First-principles data

Li16Fe8AlB7O32 [No. 5] was studied in HSE06, where its calculated energy band gap equals 4.29 eV.
orthorhombic Sr2Ge [Pnma] was studied in HSE06, where its calculated energy band gap equals 0.80 eV.
Within r2SCAN, La2OSeF2 [No. 166] is found to have a calculated energy band gap of 3.06 eV.
Ca3Al3N5 [No. 2] was studied in HSE06, where its calculated energy band gap equals 3.86 eV.
InAsTe3 [No. 11] was studied in HSE06, where its calculated energy band gap equals 0.00 eV.
WO(SO4)2 [P21/c] was studied in HSE06, where its calculated energy band gap equals 3.67 eV.
Ba4Sn11OsO16 [No. 1] was studied in r2SCAN, where its calculated energy band gap equals 1.21 eV.
CrZrSbO6 [No. 102] was studied in r²SCAN+U, where its calculated energy band gap equals 2.93 eV.